Simulation summary

rhombohedral K3Ce3PuS8 [R-3m]; r2SCAN+rVV10 (remark: One compound that might be among its lowest competing phases, CePu2S5 (structure by analogy, space group Pna2_1, with 32 atoms in its primitive cell), went uncalculated, so the energy above the hull may be too low); energy above the ground-state hull: 17 meV per atom
NiAl2O4 [Cm]; r2SCAN+U; computed E_gap: 2.80 eV [measured: NiAl2O4 (spinel, Fd-3m): optical gap = 3.34 eV (ceramic, 298 K, direct-transition plot, UV-Vis absorption)]
Rb3Dy3HfS8 [R-3m]; hybrid DFT (HSE06) (remark: 4f levels left out); computed E_gap: 2.84 eV
monoclinic CsTl2MnBr8 [P2/m]; r2SCAN+U+rVV10; volume: 31.4 A^3/atom